Computed values

formula	symmetry	case	method	remark	result
GeSi$_9$	R3m, rhombohedral	-	DFT-PBEsol	without LO-TO splitting	top optical phonon 502 cm⁻¹
Mg4TeSe3	Pm-3m	+1% biaxial strain in the (111) plane	HISS	-	volume 22.2 Å³ per atom
Ag2Pd2Al3	Imm2	-	HISS	doubtful: it relaxed to a cell whose proportions differ from the given one's by over 8%	density of states within about 0.4 eV of the Fermi level 0.258 states/eV per atom; energy of mixing from Ag4Al3 and Pd4Al3 in the Immm structure -41.22 meV/atom
HgZn2Te3	P3m1	-	PET-OMAD-S (machine-learned potential)	-	energy of formation -0.30 eV per atom
TaV4Mo3	P4/mmm	-	SCAN	-	density of states within about 0.2 eV of the Fermi level 1.028 states/eV per atom
AlGe$_2$Sb	I-42d, tetragonal	under biaxial strain of -0.8% in the (001) plane	CHGNet 0.3.0 (machine-learned potential)	doubtful: it relaxed to a cell whose proportions differ from the given one's by over 8%	volume 26.3 Å³ per atom
TiTe3	P21/m	-	r2SCAN+D3(BJ)	-	energy of formation -0.58 eV per atom
ZrVSe$_2$Te$_2$	P3m1, trigonal	-	r2SCAN+rVV10	-	energy of formation -0.95 eV per atom
HfPtSe$_3$Te	P3m1, trigonal	under biaxial strain of +0.75% in the (0001) plane	LDA+SOC	-	calculated band gap 0.00 eV
VTe$_2$	P-6m2, hexagonal	using the MoTe$_2$ cell parameters	TPSS	-	calculated band gap 0.00 eV
GaGeP	P3m1, trigonal	strained +3% in shear between [0001] and [11-20]	DFT-PBEsol	without LO-TO splitting	top optical phonon 369 cm⁻¹
Pb4PBiO	I4mm	-	HLE17	-	density of states within about 0.2 eV of the Fermi level 0.118 states/eV per atom
Rb3ScBr6	R-3	-	DSH	-	calculated band gap 7.23 eV
PtNO$_2$F$_6$	Cmmm, orthorhombic	pressure: 2 GPa	HSE06+D3(BJ)	-	net moment 0.10 μB per atom
Ga$_5$BP$_6$	Pmm2, orthorhombic	using the Ga$_5$BAs$_6$ cell parameters	r2SCAN+D3(BJ)-ATM	-	calculated band gap 1.35 eV
In$_2$Al$_2$P$_3$As	Amm2, orthorhombic	-	DFT-r2SCAN	without LO-TO splitting	top optical phonon 410 cm⁻¹